Within HSE12s, In$_{3}$P$_{2}$As (Imm2) is found to have a theoretical lowest direct bandgap of 1.063 eV.
Within HISS, Ga$_{2}$Al$_{3}$PSb$_{4}$ (R3m) is found to have a theoretical lowest direct bandgap of 1.011 eV.